formula; case; theory; remark; result
hydroxylated α-Al₂O₃(1-102) (4.1 terminal OH/nm², 4.1 bridging OH/nm²); "surface O atom (bonded to 2 H and Al; accepting an H bond from O, donating an H bond to S; 0.1 Å above the adsorbate-free surface's top heavy atom) beside reacted EtSH (split into C2H5S (on Al) and H (on O)), coverage 0.82 per nm²"; r²SCAN+rVV10; other products may be lower; "shortest bond length O-H 0.96 Å; longest bond length O-H 1.07 Å; bond length O-Al 1.89 Å; hydrogen-bond length from H to its acceptor (accepted from O) 2.18 Å; hydrogen-bond length from H to its acceptor (donated to S) 1.82 Å"
hydroxylated (111)-oriented MgO slab with 13.1 bridged OH groups per nm²; "surface O atom (bonded to 2 H and 3 Mg; donating an H bond to Cl, donating an H bond to O; 0.2 Å above the adsorbate-free surface's top heavy atom) beside intact adsorbed BCl3, coverage 1.09 per nm²"; r²SCAN+rVV10; a bond of the surface opens; "shortest bond length O-H 0.99 Å; longest bond length O-H 1.01 Å; shortest bond length O-Mg 2.15 Å; longest bond length O-Mg 2.33 Å; hydrogen-bond length from H to its acceptor (donated to Cl) 1.90 Å; hydrogen-bond length from H to its acceptor (donated to O) 1.84 Å"
AlN(0001) with 0.75 F per top-layer Al atom; "O atom (bonded to 2 H, and to Al of the surface; donating 2 H bonds to F) of intact adsorbed H2O, coverage 1.00 per nm²"; r²SCAN+rVV10; "the slab has an unscreened polarization field; a bond of the surface opens"; "shortest bond length O-H 0.98 Å; longest bond length O-H 0.99 Å; bond length O-Al (to the surface) 1.85 Å; shortest hydrogen-bond length from H to its acceptor (donated to F) 1.74 Å; height above the adsorbate-free surface's top heavy atom 0.1 Å"